Computed values

α-ZnP2 (P43212), (001) surface, 13.8 Å film / PBE / valence band maximum below the vacuum level 4.97 eV